Relaxed structures from a DFT study of these cases:
- the Ta-N pair (Ta on Ru's site and interstitial N) in Ru (P63/mmc); 96-site supercell
- Ta on Ru's site in Ru (P63/mmc); 96-site supercell
- interstitial N in Ru (P63/mmc); 96-site supercell

They can include metastable forms, forms that only their symmetry keeps from distorting, and reference structures, such as a clean host or a free molecule. Many lattices were held, and may come from another functional. Learned potentials proposed many of the starting structures, and made any amorphous part.

A supercell with Ta in place of Ru and interstitial N (1 N, 95 Ru and 1 Ta atoms), relaxed in r2SCAN:
97
Lattice="10.8325 0 0 -5.4162 9.3812 0 0 0 12.8055" pbc="T T T"
Ru 2.757 1.589 1.089
Ru 5.416 1.558 1.066
Ru 8.076 1.589 1.089
Ta 0 1.667 1.12
Ru -1.382 3.941 1.068
Ru 1.382 3.941 1.068
Ru 4.057 3.912 1.066
Ru 6.775 3.912 1.066
Ru 5.416 6.218 1.097
Ru -2.705 6.268 1.068
Ru 0 6.252 1.071
Ru 2.705 6.268 1.068
Ru -3.953 8.54 1.099
Ru 3.953 8.54 1.099
Ru -1.366 8.597 1.069
Ru 1.366 8.597 1.069
Ru 1.38 0.778 3.234
Ru 4.067 0.787 3.216
Ru 6.765 0.787 3.216
Ru 9.453 0.778 3.234
Ru 2.707 3.131 3.206
Ru 5.416 3.128 3.195
Ru 8.125 3.131 3.206
Ru -1.357 5.476 3.213
Ru 1.357 5.476 3.213
Ru 4.059 5.472 3.209
Ru 6.774 5.472 3.209
Ru -2.7 7.817 3.228
Ru 0 7.822 3.203
Ru 2.7 7.817 3.228
Ru 5.416 7.823 3.219
Ru 0 3.171 3.252
Ru 0 1.565 5.327
Ru 2.715 1.573 5.348
Ru 5.416 1.57 5.339
Ru 8.118 1.573 5.348
Ru 4.065 3.908 5.334
Ru 6.767 3.908 5.334
Ru -2.707 6.255 5.341
Ru 0 6.258 5.337
Ru 2.707 6.255 5.341
Ru 5.416 6.253 5.334
Ru -1.351 8.598 5.339
Ru 1.351 8.598 5.339
Ru -1.365 3.914 5.354
Ru 1.365 3.914 5.354
Ru -4.064 8.59 5.352
Ru 4.064 8.59 5.352
Ru 1.355 0.782 7.47
Ru 4.07 0.78 7.468
Ru 6.763 0.78 7.468
Ru 9.477 0.782 7.47
Ru 0 3.129 7.473
Ru 2.711 3.132 7.464
Ru 5.416 3.127 7.471
Ru 8.122 3.132 7.464
Ru -1.352 5.477 7.471
Ru 1.352 5.477 7.471
Ru 4.061 5.468 7.464
Ru 6.772 5.468 7.464
Ru -2.701 7.813 7.472
Ru 0 7.814 7.469
Ru 2.701 7.813 7.472
Ru 5.416 7.815 7.469
Ru 0 1.566 9.589
Ru 2.723 1.574 9.574
Ru 5.416 1.563 9.599
Ru 8.109 1.574 9.574
Ru -1.362 3.911 9.589
Ru 1.362 3.911 9.589
Ru 4.061 3.91 9.602
Ru 6.772 3.91 9.602
Ru -2.705 6.248 9.594
Ru 2.705 6.248 9.594
Ru 5.416 6.238 9.577
Ru 0 6.254 9.609
Ru -4.061 8.587 9.581
Ru -1.346 8.596 9.596
Ru 1.346 8.596 9.596
Ru 4.061 8.587 9.581
Ru 1.484 0.829 11.682
Ru 4.054 0.786 11.731
Ru 6.778 0.786 11.731
Ru 9.349 0.829 11.682
Ru 2.705 3.115 11.737
Ru 5.416 3.128 11.734
Ru 8.127 3.115 11.737
Ru 0 3.167 11.706
Ru -1.357 5.47 11.732
Ru 1.357 5.47 11.732
Ru 4.069 5.48 11.738
Ru 6.763 5.48 11.738
Ru 5.416 7.697 11.705
Ru -2.669 7.797 11.708
Ru 0 7.821 11.74
Ru 2.669 7.797 11.708
N 5.416 9.364 12.754

A supercell with Ta in place of Ru and interstitial N (1 N, 95 Ru and 1 Ta atoms), relaxed in r2SCAN:
97
Lattice="10.8325 0 0 -5.4162 9.3812 0 0 0 12.8055" pbc="T T T"
Ta 0.013 1.556 1.082
Ru 2.745 1.571 1.073
Ru 5.413 1.558 1.074
Ru 8.088 1.571 1.084
Ru -1.379 3.937 1.084
Ru 1.386 3.937 1.087
Ru 4.059 3.905 1.069
Ru 6.763 3.913 1.092
Ru -2.705 6.26 1.074
Ru 0.001 6.254 1.075
Ru 2.702 6.258 1.068
Ru 5.418 6.259 1.069
Ru -4.05 8.563 1.073
Ru -1.357 8.601 1.061
Ru 1.355 8.598 1.075
Ru 4.054 8.558 1.087
Ru 1.374 0.77 3.227
Ru 4.062 0.78 3.208
Ru 6.766 0.781 3.21
Ru 9.458 0.77 3.231
Ru 2.705 3.126 3.204
Ru 5.412 3.127 3.204
Ru 8.126 3.126 3.204
Ru 0 3.151 3.231
Ru -1.355 5.476 3.21
Ru 1.356 5.474 3.21
Ru 4.06 5.474 3.197
Ru 6.768 5.476 3.204
Ru -2.707 7.819 3.208
Ru -0.004 7.82 3.2
Ru 2.708 7.815 3.21
Ru 5.415 7.821 3.204
Ru 0.001 1.563 5.326
Ru 2.718 1.572 5.345
Ru 5.411 1.565 5.334
Ru 8.117 1.571 5.35
Ru -1.364 3.912 5.35
Ru 1.366 3.911 5.35
Ru 4.061 3.913 5.334
Ru 6.764 3.912 5.334
Ru -2.712 6.258 5.334
Ru 0.001 6.261 5.332
Ru 2.71 6.253 5.337
Ru 5.412 6.253 5.334
Ru -4.065 8.587 5.345
Ru -1.353 8.599 5.339
Ru 1.349 8.595 5.332
Ru 4.066 8.588 5.35
Ru 1.365 0.775 7.443
Ru 6.755 0.774 7.445
Ru 8.12 3.129 7.447
Ru -1.355 5.49 7.445
Ru 4.067 0.782 7.468
Ru 9.478 0.778 7.457
Ru 0.003 3.129 7.457
Ru 2.714 3.129 7.463
Ru 5.41 3.13 7.462
Ru 1.358 5.481 7.462
Ru 4.063 5.472 7.475
Ru 6.765 5.476 7.462
Ru -2.706 7.813 7.468
Ru 0.002 7.816 7.467
Ru 2.703 7.811 7.462
Ru 5.418 7.811 7.463
Ru 0.118 1.495 9.573
Ru 8.01 1.507 9.564
Ru 2.706 1.567 9.591
Ru 5.427 1.56 9.599
Ru 1.4 3.931 9.57
Ru 4.064 3.903 9.607
Ru 6.732 3.931 9.579
Ru -1.362 4.036 9.564
Ru -2.7 6.247 9.599
Ru -0.009 6.249 9.603
Ru 2.705 6.256 9.601
Ru 5.422 6.255 9.607
Ru 4.066 8.549 9.57
Ru -4.066 8.599 9.591
Ru -1.351 8.598 9.599
Ru 1.354 8.61 9.603
N 9.475 2.347 10.621
Ru 1.413 0.748 11.739
Ru 4.066 0.786 11.732
Ru 2.694 3.128 11.739
Ru 5.427 3.131 11.74
Ru 1.353 5.463 11.733
Ru 4.062 5.472 11.742
Ru 6.773 5.461 11.74
Ru -2.71 7.812 11.732
Ru 0.004 7.815 11.737
Ru 2.716 7.824 11.733
Ru 5.408 7.829 11.739
Ru 9.473 0.678 11.752
Ru 6.739 0.76 11.76
Ru 0.087 3.184 11.752
Ru 8.03 3.182 11.769
Ru -1.351 5.511 11.76

A supercell with Ta in place of Ru and interstitial N (1 N, 95 Ru and 1 Ta atoms), relaxed in r2SCAN:
97
Lattice="10.8325 0 0 -5.4162 9.3812 0 0 0 12.8055" pbc="T T T"
Ru 5.332 1.508 1.033
Ru 8.18 1.514 1.023
Ru 4.026 3.922 1.038
Ru -1.342 3.951 1.038
Ru 6.776 4.003 1.033
Ru 1.356 8.558 1.037
Ta -0.006 1.562 1.071
Ru 2.744 1.565 1.067
Ru 1.374 3.932 1.067
Ru -2.714 6.248 1.066
Ru 5.426 6.248 1.066
Ru -0.004 6.25 1.068
Ru 2.708 6.257 1.067
Ru -4.056 8.569 1.063
Ru -1.357 8.613 1.066
Ru 4.051 8.577 1.065
N 6.764 2.347 2.22
Ru 6.773 0.649 3.24
Ru 9.495 0.747 3.246
Ru 1.372 0.773 3.228
Ru 4.028 0.762 3.23
Ru 2.714 3.131 3.203
Ru -0.006 3.156 3.23
Ru 5.297 3.197 3.237
Ru 8.245 3.189 3.239
Ru -1.356 5.461 3.211
Ru 1.355 5.472 3.213
Ru 4.061 5.463 3.203
Ru 6.773 5.514 3.225
Ru -2.704 7.815 3.206
Ru 0.01 7.824 3.204
Ru 2.698 7.823 3.207
Ru 5.411 7.818 3.2
Ru 0.006 1.563 5.336
Ru 1.363 3.91 5.35
Ru -2.709 6.261 5.346
Ru -0.001 6.259 5.34
Ru 2.711 6.256 5.342
Ru 5.415 6.26 5.342
Ru -4.065 8.592 5.341
Ru -1.357 8.596 5.344
Ru 2.71 1.571 5.354
Ru 5.413 1.564 5.355
Ru 8.124 1.57 5.363
Ru -1.352 3.917 5.371
Ru 4.051 3.917 5.362
Ru 6.769 3.915 5.353
Ru 1.353 8.587 5.364
Ru 4.068 8.589 5.355
Ru 1.354 0.781 7.471
Ru 4.064 0.78 7.468
Ru 6.766 0.78 7.47
Ru 9.482 0.782 7.468
Ru 0.003 3.129 7.473
Ru 2.704 3.129 7.475
Ru 5.415 3.13 7.471
Ru 8.126 3.13 7.471
Ru -1.352 5.482 7.474
Ru 1.355 5.479 7.468
Ru 4.061 5.477 7.475
Ru 6.77 5.477 7.469
Ru -2.706 7.818 7.47
Ru -0.002 7.816 7.474
Ru 2.705 7.812 7.475
Ru 5.419 7.82 7.47
Ru 0.002 1.563 9.608
Ru 2.712 1.569 9.591
Ru 5.413 1.564 9.6
Ru 8.121 1.57 9.591
Ru -1.36 3.912 9.591
Ru 1.362 3.914 9.592
Ru 4.06 3.911 9.604
Ru 6.77 3.912 9.604
Ru -2.71 6.257 9.599
Ru 0.003 6.255 9.604
Ru 2.706 6.252 9.602
Ru 5.416 6.256 9.602
Ru -4.066 8.591 9.595
Ru -1.356 8.598 9.602
Ru 1.352 8.594 9.601
Ru 4.067 8.588 9.589
Ru 1.369 0.772 11.712
Ru 4.053 0.776 11.712
Ru 6.769 0.772 11.715
Ru 9.472 0.765 11.691
Ru 0.003 3.146 11.709
Ru 2.698 3.125 11.729
Ru 5.411 3.128 11.724
Ru 8.137 3.127 11.723
Ru -1.351 5.475 11.722
Ru 1.354 5.472 11.737
Ru 4.058 5.475 11.732
Ru 6.771 5.482 11.716
Ru -2.707 7.815 11.731
Ru -0.003 7.811 11.731
Ru 2.708 7.811 11.725
Ru 5.414 7.818 11.735
